First-principles data

Q: What does r2SCAN+rVV10 give for orthorhombic antipolar Hf₀.₅Zr₀.₅O₂ (space group No. 61, Pbca) containing terbium on 18.8% of its cation sites and charge-balancing oxygen vacancies on 4.69% of its O sites (stress-free, Hf₁₃Zr₁₃Tb₆O₆₁ SQS supercell, one configuration) (remark: the antipolar phase is strongly distorted; a more distorted form of the stress-free antipolar phase is lower)?
A: The CN_eff(Tb) is 6.7, the average bond distance of Tb to its bonded neighbors is 2.307 Å, the CN_eff(Hf) is 6.6, the average bond distance of Hf to its bonded neighbors is 2.132 Å, the CN_eff(Zr) is 6.5 and the average bond distance of Zr to its bonded neighbors is 2.142 Å.